Simulation summary

| formula | symmetry | method | effective mass of electrons [m_0] |
|---|---|---|---|
| Sr4N2HI | R-3m | DFT-r2SCAN | 0.74 |